First-principles data

Y2AlSi2 (Immm) was studied in DFT (r2SCAN), where its phonon-limited resistivity at 300 K along the best direction in r2SCAN equals 16.73 μΩ cm, its ratio of the highest to the lowest resistivity by direction in r2SCAN equals 2.43, its phonon-limited resistivity at 77 K by Ziman's formula in r2SCAN equals 2.74 μΩ cm, its rise of the phonon-limited resistivity with temperature at 300 K in r2SCAN equals 0.392 % per K, its Drude lifetime of the electrons at 300 K equals 11.7 fs and its plasma energy in r2SCAN equals 4.03 eV.

IrSn2 (Fm-3m) was studied in DFT (r2SCAN), where its phonon-limited resistivity at 300 K along the best direction in r2SCAN equals 15.18 μΩ cm, its ratio of the highest to the lowest resistivity by direction in r2SCAN equals 1, its phonon-limited resistivity at 77 K by Ziman's formula in r2SCAN equals 2.91 μΩ cm, its rise of the phonon-limited resistivity with temperature at 300 K in r2SCAN equals 0.35 % per K, its Drude lifetime of the electrons at 300 K in r2SCAN equals 8.9 fs and its plasma energy in r2SCAN equals 6.00 eV.

Within DFT (r2SCAN), Y2TcH6 (Fm-3m) is found to have a phonon-limited resistivity at 300 K along the best direction in r2SCAN of 141.83 μΩ cm, a ratio of the highest to the lowest resistivity by direction in r2SCAN of 1, a phonon-limited resistivity at 77 K by Ziman's formula in r2SCAN of 24.02 μΩ cm, a rise of the phonon-limited resistivity with temperature at 300 K in r2SCAN of 0.368 % per K, a Drude lifetime of the electrons at 300 K in r2SCAN of 3.9 fs and a plasma energy in r2SCAN of 2.96 eV.

Heusler LuPd2In was studied in DFT (r2SCAN), where its phonon-limited resistivity at 300 K along the best direction in r2SCAN equals 15.15 μΩ cm, its ratio of the highest to the lowest resistivity by direction in r2SCAN equals 1, its phonon-limited resistivity at 77 K by Ziman's formula in r2SCAN equals 3.34 μΩ cm, its rise of the phonon-limited resistivity with temperature at 300 K in r2SCAN equals 0.341 % per K, its Drude lifetime of the electrons at 300 K in r2SCAN equals 8.1 fs and its plasma energy in r2SCAN equals 6.30 eV.